Task: estimate the PBEsol on HSE06 geometries result for P at the Al position (PAl) in α-aluminum oxide (charge +1, spin 1/2, about C3 symmetry, nucleus: Al with 6 O at 1.84 to 1.96 Å, 3.17 Å from the atom with the most spin, mean of 3 alike) (remark: this charge is never the stable one).
Answer: ²⁷Al CQ 4.27 MHz and Voronoi spin population of the atom 0.002 electrons

Q: What does DD-PBE0 on HSE06 geometries give for Si at the N position (SiN) in wurtzite aluminum nitride (P6_3mc) (charge 0, spin 1/2, about C1 symmetry, nucleus: Al with 4 N at 1.87 to 1.90 Å, 4.84 Å from the atom with the most spin, mean of 2 alike) (remark: the sign means little, as η is near 1)?
A: The ²⁷Al CQ is 2.16 MHz.